hexagonal CaZn<sub>2</sub> in P6<sub>3</sub>/mmc, (10-11) face
functional: r2SCAN
work function: 2.7 eV

Ba3Ge5 in Cmcm, (111) surface
functional: r2SCAN
work function: 2.0 eV

tetragonal FeGa<sub>2</sub>Mn in I4/mmm, (112) face
functional: r2SCAN
work function: 4.6 eV

orthorhombic CuSc<sub>2</sub>Se in Cmcm, (010) face
functional: r2SCAN
work function: 3.6 eV